r²SCAN-D4//PBE0-D3(BJ) gives the gas-phase reaction SnCl → Sn + Cl (remark: spin-orbit coupling is treated only roughly) a bond dissociation energy at 298 K (as an enthalpy) of 372.2 kJ/mol.
CCSD(T)//PBE0-D3(BJ) gives the gas-phase reaction InMe(NH2)2 → InMe(NH2) + NH2 (remark: not checked against measurements) a bond dissociation energy at 298 K (as an enthalpy) of 309.9 kJ/mol.